## N₂TiW in P4/mmm, tetragonal, (001)-oriented surface
r²SCAN results
remark: perhaps lowered by a distortion
γ_surf: 1.11 J/m²

## Rb₂S₃Si in C2/m, monoclinic, (001)-oriented surface
r²SCAN results
γ_surf: 0.21 J/m²

## Cu₂Y₃ in Cmmm, orthorhombic, (111)-oriented surface
r²SCAN results
γ_surf: 1.14 J/m²

## Fe₆Ge₆Nb in P6/mmm, hexagonal, (112̄0)-oriented surface
r²SCAN results
γ_surf: 1.55 J/m²

## GeTi₂ in I4/mcm, tetragonal, (111)-oriented surface
r²SCAN results
γ_surf: 2.08 J/m²

## Ba₂O₃Sr in Immm, orthorhombic, (010)-oriented surface
r²SCAN results
γ_surf: 0.46 J/m²

## TlSe-type InGaSe2 in I4/mcm, (110) surface
r²SCAN results
γ_surf: 0.12 J/m²

## Sb6O13 in Cm, (20-1) surface
r2SCAN+rVV10 results
remark: may be polar
γ_surf: 1.06 J/m²

## chalcopyrite As₂BeSn, (001)-oriented surface
r²SCAN results
γ_surf: 0.93 J/m²

## pyrazine (C₄H₄N₂), (012)-oriented surface
r2SCAN+rVV10 results
γ_surf: 0.16 J/m²

## BaPt3Si in P4mm, (111) surface
r²SCAN results
γ_surf: 0.93 J/m²

## NdTh₅ in P4/mmm, tetragonal, (102)-oriented surface
r²SCAN results
γ_surf: 1.14 J/m²

## sillenite Bi₁₂O₂₀Ti, (110)-oriented surface
r²SCAN results
γ_surf: 0.54 J/m²

## spinel Cr₂MnS₄, (310)-oriented surface
r²SCAN results
remark: may be polar
γ_surf: 0.93 J/m²

## B₃FeRh₆ in Cmc2₁, orthorhombic, (310)-oriented surface
r²SCAN results
γ_surf: 2.25 J/m²

## H₅Li₄Ru in I4/m, tetragonal, (110)-oriented surface
GGA-PBEsol results
γ_surf: 0.57 J/m²